r2SCAN+U run on Cu8Fe2O5(PO4)4 [C2] finished: electron band mass = 11.00 m0
r2SCAN meta-GGA run on BaYGe4N7 [P63mc] finished: electron band mass = 0.27 m0
r2SCAN+rVV10 run on Ag2PtF6 [R-3] finished: electron band mass = 4.70 m0
r2SCAN+U run on Sr2FeInO5 [Cmc21] finished: electron band mass = 14.00 m0
r2SCAN+rVV10 run on CsTl2InCl4 [P2/m] finished: electron band mass = 0.45 m0
r2SCAN meta-GGA run on ScNbO4 (scandium orthoniobate) [Pnc2] finished: electron band mass = 2.60 m0
HSE06 hybrid DFT run on cubic perovskite BaVO3 finished: electron band mass = 0.53 m0
r2SCAN+rVV10 run on Na2ScGaBr6 [R3] finished: electron band mass = 2.60 m0
r2SCAN+rVV10 run on Y2HgI6 [P-31m] finished: electron band mass = 1.10 m0
r2SCAN meta-GGA run on Sr2LaNbO6 [C2/m] finished: electron band mass = 1.10 m0
r2SCAN meta-GGA run on Ba2Si5N8 [Pmn21] finished: electron band mass = 1.30 m0
r2SCAN+rVV10 run on Ba2Sb4SiS10 [P42/mbc] finished: electron band mass = 0.50 m0
r2SCAN+rVV10 run on SnGe2As3 [C2/m] finished: electron band mass = 0.11 m0
r2SCAN+rVV10 run on C10H14O3 [P21] finished: electron band mass = 12.00 m0
r2SCAN meta-GGA run on CsMgPdF5 [Imma] finished: electron band mass = 3.40 m0
r2SCAN+rVV10 run on ordered HfSe0.5S1.5 [P-3m1] finished: electron band mass = 0.60 m0
r2SCAN meta-GGA run on Nd2NCl3 [Pbcn] finished: electron band mass = 0.98 m0
r2SCAN meta-GGA run on CuGa2AsS2 [I-4m2] finished: electron band mass = 0.13 m0
r2SCAN+rVV10 run on Tl2AsOF5 [I4mm] finished: electron band mass = 0.70 m0
r2SCAN+rVV10 run on Na2CeCdSe4 [P2/m] finished: electron band mass = 35.00 m0
r2SCAN meta-GGA run on Nb2RuPtSn2 [I-42d] finished: electron band mass = 0.29 m0
r2SCAN+rVV10 run on Zn2In2S5 [R3m] finished: electron band mass = 0.19 m0
r2SCAN+rVV10 run on C16H15BrN2S2 [P-1] finished: electron band mass = 2.70 m0
r2SCAN+rVV10 run on RbCaBiCl6 [P-31c] finished: electron band mass = 4.00 m0